* SrZrTiO5 [C2/c, #15]: r²SCAN ΔH_f -3.50 eV per atom
* Y3Ru [Pnma, #62]: r²SCAN compression modulus 62 GPa
* K2PbSnI2Cl4 [P21/c], (100) surface: r2SCAN+rVV10 ionization potential (IP) 5.39 eV
* Be11CrSe12 [Fdd2, #43], (113) face: r²SCAN (remark: perhaps lowered by a distortion) surface energy σ 0.11 J/m^2
* Al2CTe [I-42d, #122], (103) face: r²SCAN surface energy σ 1.12 J/m^2
* VReSi4 [P21/m, #11], hydrogen interstitial defect: r²SCAN binding energy of a single interstitial H atom -0.82 eV, volume change on inserting one H atom 2.4 Å³, M_tot(host cell + one H atom) − M_tot(host cell) 0.00 μB
* Zn2Ni3O8 [C2/m, #12]: r2SCAN+U shear modulus μ 57 GPa, Young's modulus (Y) 153 GPa
* TlIn18Sb5S36 [Pm], (101) surface: r²SCAN surface energy σ 0.18 J/m^2
* Sr8SiBi2Te3 [C2, #5]: r2SCAN+rVV10 shear modulus μ 21 GPa, Young's modulus (Y) 53 GPa
* Ta2W3Zn [P4/nmm]: r²SCAN (remark: the magnetic order is undecided) maximum atomic magnetic moment μ_max 0.23 μB, magnetization 0.05 T, abs((N_↑ − N_↓)/(N_↑ + N_↓)) at E_F 5 %, lowest energy among non-FM spin configurations, referenced to FM -0.1 meV per magnetic atom
* MnHPO3·H2O [Cc]: r2SCAN+U+rVV10 volume 10.2 Å³/atom
* Ti12Rh8Au5 [I4/mmm, #139]: r²SCAN (remark: the magnetic order is undecided) magnetic moment per atom 0.29 μB per atom
* NiPt5 [I4/mmm, #139]: r²SCAN crystallographic density D_x 19.47 g/cm³, energy relative to competing phases 30 meV/atom, cohesion energy 5.55 eV per atom, DOS at E_F 1.14 per eV per atom
* Mg13Ti3O14 [Pm-3m]: HSE06 theoretical E_gap 1.58 eV
* Ca15AgGe16N32 [I-4, #82]: r²SCAN crystallographic density D_x 4.57 g/cm³, energy relative to competing phases 38 meV/atom, cohesion energy 4.62 eV per atom
* CuInZrS3 [Pnma], elements: metals: r²SCAN minimum swap energy ΔE_swap over pairs of unlike atoms 1.57 eV